r²SCAN run on Al1 Cu2 Ta1 in P3m1, No. 156 finished: maximum local moment m_max = 0.34 Bohr magnetons, saturation magnetic polarisation J_s = 0.05 T, absolute DOS spin polarization at E_F = 15 %, ferromagnetic stabilization energy relative to the lowest competing magnetic order = 4 meV per magnetic atom